methylated amorphous SiO₂ with 2.8 × 10¹⁴ Si-CH₃/cm² and 1.4 × 10¹⁴ OH/cm² (SiOCH model), reaction O-[C3H9Si]* + Ru(EtCp)2 → O-Ru(EtCp)* + [C3H9Si]EtCp (Ru(EtCp)2 = bis(ethylcyclopentadienyl)ruthenium) at a full inhibitor layer of hexamethyldisilazane (bound by SiMe3(NHSiMe3) + H* → SiC3H9* + SiC3H11N; 0.7 per nm²), 1.45 nm² cell, gas at 10 Pa
functional: transition-state theory on rev-vdW-DF2//r2SCAN+rVV10
remark: not checked against measurements; from a constrained structure, not a true saddle; one patch of a glass that a learned potential made; the slab may have a lower form; with estimated vibrations
log k (base 10, k in s⁻¹) for the surface reaction from the adsorbed state at 250 °C: -28.0

amorphous Si₃N₄, surface groups: 4.3 NH₂/nm² + 4.3 NH/nm², reaction [C4H11N]* + MoCl5 → [C4H11N]·MoCl5 at a full inhibitor layer of butylamine (bound by BuNH2 → C4H11N*; 1.7 per nm²), 1.16 nm² cell, gas at 10 Pa
functional: transition-state theory on optB88-vdW//r2SCAN+rVV10
remark: not checked against measurements; an unconfirmed saddle; its edge-sharing tetrahedra may be unusually reactive; one patch of a glass that a learned potential made; the slab has a lower form; with estimated vibrations
log k (base 10, k in s⁻¹) for the surface reaction from the adsorbed state at 400 °C: 3.7

a-HfO₂ with a surface OH coverage of 6.7 per nm², reaction HfCp(OMe)3 → Hf(C5H5)(OMe)2* + OMe* (HfCp(OMe)3 = (cyclopentadienyl)trimethoxohafnium), 1.19 nm² cell, gas at 10 Pa
functional: transition-state theory on HSE06-D3(BJ)//r2SCAN+rVV10
remark: r2SCAN+rVV10 missed its lab check on sticking probabilities; a lower path may exist; one patch of a glass that a learned potential made; with estimated vibrations
log k (base 10, k in s⁻¹) for the surface reaction from the adsorbed state at 250 °C: 1.4

a-Al₂O₃ with a surface OH coverage of 7.2 per nm², reaction O-[C3H7Cl2Si]* + MoCl5 → O-MoCl4* + [C3H7Cl2Si]Cl at a full inhibitor layer of trichloro(propyl)silane (bound by Si(nPr)Cl3 + H* → SiC3H7Cl2* + HCl; 2.7 per nm²), 1.11 nm² cell, gas at 10 Pa
functional: transition-state theory on optB88-vdW//r2SCAN+rVV10
remark: not checked against measurements; one patch of a glass that a learned potential made; the slab has a lower form; with estimated vibrations
log k (base 10, k in s⁻¹) for the surface reaction from the adsorbed state at 400 °C: -2.1

bare Ru(0001), reaction [C6H15O3Si]* + Hf(NMe2)4 → NMe2* + [C6H15O3Si]Hf(NMe2)3* (Hf(NMe2)4 = tetrakis(dimethylamido)hafnium) at a full inhibitor layer of trimethoxy(propyl)silane (bound by Si(nPr)(OMe)3 → SiC6H15O3* + ½ H2; 1.9 per nm²), 1.57 nm² cell, gas at 10 Pa
functional: transition-state theory on optB88-vdW//r2SCAN+rVV10
remark: not checked against measurements; an unconfirmed saddle; with estimated vibrations
log k (base 10, k in s⁻¹) for the surface reaction from the adsorbed state at 250 °C: -9.5